Simulation summary

InGa3P2As2 in #160 / B3LYP / computed smallest direct gap 1.269 eV
BaSn2 in #191 / r2SCAN / density 5.754 g/cm³ / mean distance to the nearest neighbour 3.211 Å / lattice constant a 5.045 Å / lattice constant c 4.906 Å / mean distance from the Sn site to its 3 nearest neighbours 2.913 Å